{"formula": "(100) alpha-Tb₂S₃ surface", "xc": "r2SCAN", "surface energy σ [J/m²]": 0.49}
{"formula": "Ag₂₇In₄P", "sg": "Pm3̄m", "xc": "r2SCAN", "magnetic moment per atom [μB per atom]": 0.00}
{"formula": "Sr₃Al₃TaSi₂O₁₄", "sg": "P321", "xc": "r2SCAN", "volume [Å³ per atom]": 12.8}
{"formula": "CaSmAlTiO₆", "sg": "Pc", "xc": "HSE06", "remark": "4f levels left out", "calculated VBM–CBM gap [eV]": 4.96}